Calculated properties

When Al4Co5Ti3 (Pmm2, No. 25) is calculated with r2SCAN meta-GGA, the magnetization M is 0.19 μB per atom. When In2Al4AsPSb4 (Cm) (+2.25% shear strain between [001] and [010]) is calculated with HSE06 hybrid DFT, the computed minimum direct energy gap is 0.257 eV. When cinnabar mercury telluride (-1.2% strain applied along the [0001] axis) is calculated with HSE06 hybrid DFT, the avg. transverse strain εT is 0.313 %. We ran HSE06 hybrid DFT on cubic perovskite barium bismuthate (external pressure of 16 GPa) and found that its computed band gap is 0.00 eV. We ran r2SCAN meta-GGA on tungsten diarsenide (WAs2) (C2/m, No. 12) and found that its mean distance between the arsenic site and the 12 closest atoms is 2.916 Å. We ran PBEsol+DMFT on CrMo2W2N5 (P3m1, No. 156) (ordered P3m1 structure with 14% unlike-atom pairs) and found that its maximum long-time d-shell magnetic moment in the paramagnetic phase is 1.939 μ_B, its largest instantaneous d-shell magnetic moment is 2.676 μ_B and its quasiparticle mass enhancement is 1.936. When TaHf (Pm-3m, No. 221) (-2.25% equibiaxial strain in (001)) is calculated with r²SCAN-L, the volume per atom is 19.9 Å3/atom. We ran rVV10 on ZrTeClI (R3m, No. 160) (remark: without LO-TO splitting) and found that its top zone-centre optical mode is 319 1/cm. We ran r²SCAN0 on ordered In0.4Ga0.2Al0.4N (I-4m2, No. 119) and found that its computed band gap is 3.07 eV. When ordered Cd0.125Hg0.875Te (R3m, No. 160) is calculated with MACE-MPA-0 (machine-learned potential), the volume per atom is 37.0 Å3/atom. We ran GGA-PBEsol on Co4Ir (C2/m, No. 12) (-0.8% strain applied along the [100] axis) and found that its density of states within about 0.2 eV of the Fermi energy is 1.503 states/eV per atom, its spin polarization P close to the Fermi level is -19.16 %, its largest local magnetic moment (spin contribution) is 1.492 μ_B, its strain energy is 0.931 meV per atom and its uniaxial stress (tension positive) is -3.048 GPa. When ordered Sc2Cd0.5Zn0.5Cu (R-3m, No. 166) is calculated with r2SCAN meta-GGA, the volume per atom is 18.6 Å3/atom.